With HSE06, we obtain for InGaSi2S2 (P21/m) an average volume per atom of 24 Å³/atom.
With PBEsol, at 300 K with vibrations, we obtain for hexagonal AcC₆ (P6/mmm) a V(300 K) from PBEsol including phonons of 11.78 Å³/atom.
With HSE06, we obtain for KAlSiO4 (I-4) a calculated E_g^dir of 6.49 eV.
With r²SCAN+rVV10, we obtain for trigonal SnSeS (P-3m1) a density of 5.15 g/cm³, an E_compound − E_competing phases of 11 meV/atom and a cohesive energy of 3.55 eV/atom.
Calculations on cubic ScNiGa₃ (Pm-3m) with r2SCAN yield a density of 5.89 g/cm³, a cohesive energy of 3.63 eV/atom and a density of states at the Fermi energy of 0.506 per eV per atom.
With r2SCAN, we obtain for rhombohedral Na₉Ca₃O₄ (R-3m) a magnetic moment of 0.0 Bohr magnetons per atom.
Calculations on orthorhombic Sr(ClO₂)₂ (Ccce) with HSE06 yield a calculated E_g^dir of 4.10 eV.
Calculations on rhombohedral ThSb₂O₂(BO₃)₂ (R-3m) with r²SCAN+rVV10 yield a calculated E_g^dir of 4.00 eV.
With r2SCAN, we obtain for trigonal HgZr₂N₂Se₂ (P-3m1) a formation energy per atom of -1.3 eV/atom.
With r2SCAN, we obtain for orthorhombic SrZn₂O₃ (Cmc2₁) a high-frequency dielectric constant ε_∞ of 3.78, a lowest Γ-point optical vibrational wavenumber of 80 cm^-1, a max. Gamma-point phonon frequency (incl. LO/TO splitting) of 575 cm^-1 and a mean polar phonon frequency of 244 cm^-1.
Calculations on cubic ScCuSn (F-43m) with r2SCAN yield a density of 6.34 g/cm³, an E_compound − E_competing phases of -134 meV/atom, a cohesive energy of 4.33 eV/atom and a density of states at the Fermi energy of 0.14 per eV per atom.
With r²SCAN with spin-orbit coupling, by independent particles and with the shift to HSE06's gap, at long wavelengths, we obtain for hexagonal HgIn₂Se₂ (P-6m2) (gap: HSE06, wavelength: 589, thickness: 500) an index of refraction n(λ → ∞) at the independent-particle level with spin-orbit effects of 2.78 and a Δn(ω→0) (IPA+SOC) of 0.273.
With r²SCAN+rVV10, we obtain for tetragonal AcAgTe₂ (P-42₁m) an average volume per atom of 36 Å³/atom.
With r²SCAN+rVV10, we obtain for tetragonal KTeSe (I-42d) (temperature: 200) a r2SCAN-BTE phonon thermal conductivity at 200 K, maximised over all directions of 0.48 W m⁻¹ K⁻¹, an average LTC at 200 K excluding isotope scattering, from r2SCAN Boltzmann transport calculations of 0.44 W m⁻¹ K⁻¹, a 4-phonon to total scattering rate ratio for heat-carrying modes (phonon BTE, r2SCAN, 200 K) of 12 % and a phonon MFP at 50% of cumulative κ_L at 200 K from the Boltzmann transport equation with r2SCAN of 16.1 nm.
With rev-vdW-DF2, we obtain for orthorhombic Ca₂InSbTe₄ (Cmmm) an average volume per atom of 32 Å³/atom.
Calculations on hexagonal La₂Ni₂I (P-6m2) with r2SCAN yield a magnetic moment of 0.0 Bohr magnetons per atom.